Simulation summary

SiNF (space group Pmn21), (010) surface, ending in F over Si by r2SCAN+rVV10 → E_surf 0.23 J/m²